Ag2Cu3 in R-3m, (10-11) surface, 9.4 Å film
functional: PET-OMat-S (machine-learned potential)
surface energy σ: 0.99 J/m^2

Li2PtAl in F-43m, (110) surface, 10.6 Å film
functional: HSE12s
remark: doubtful: it includes the strain energy of another functional's geometry
surface energy σ: 1.07 J/m^2